Simulation summary

1. α-In2Se3-type monolayer of In2SeTe2 (Te-In-Se-In-Te from the bottom), AbCaB form, metals in octahedral sites and middle anion centred, fixed polar-phase cell: HSE06 on r2SCAN+rVV10 geometries (remark: not checked against measurements) energy relative to the polar phase 466.27 meV per 5-atom cell